Li2CaAg2As2 in R-3m, (10-11) face, 11.2 Å thick film by GAM => valence band maximum below the vacuum level 3.45 eV
perovskite LuGaO3 in Pnma, (100) face, 11.0 Å thick film by TM => valence band maximum below the vacuum level 6.25 eV